Computed values

Within PBE0-D3(BJ)/SMD//B3LYP-D4, the aqueous cleavage of the Si-H bond of SiH(GeH3)2-H (a cluster model of SiGe) by acid hydrolysis with H3O⁺ (3 further explicit waters, etchant at 1 mol/L, direct path with no adduct) (remark: this method missed its lab check; probably too high, as the hydronium must stay beside the bond) is found to have a G<sub>rel</sub> of the reactant complex (RC) at 25 °C, with the infinitely separated reactants set to zero of 29.2 kJ mol⁻¹, a ΔG‡ vs. separated reactants (Si–O formation, Si–H cleavage, 3 H transfers, 25 °C) of 129.0 kJ mol⁻¹ and a free energy of the product complex with respect to the isolated reactants at 25 °C of -4.4 kJ mol⁻¹. gaseous Li(Me-amd) (name: (N,N'-dimethylacetamidinato)lithium) was studied in G0W0@ωB97X-D3(BJ)//ωB97X-D3(BJ) (remark: not checked against measurements), where its negative of the energy of occupied level 2 relative to vacuum, counted from the highest, degenerate levels grouped equals 9.0 eV, its negative of the energy of occupied level 3 relative to vacuum, counted from the highest, degenerate levels grouped equals 9.9 eV, its negative of the energy of occupied level 4 relative to vacuum, counted from the highest, degenerate levels grouped equals 10.7 eV, its negative of the energy of occupied level 5 relative to vacuum, counted from the highest, degenerate levels grouped equals 12.8 eV, its negative of the energy of occupied level 6 relative to vacuum, counted from the highest, degenerate levels grouped equals 13.2 eV and its negative of the energy of occupied level 7 relative to vacuum, counted from the highest, degenerate levels grouped equals 13.7 eV.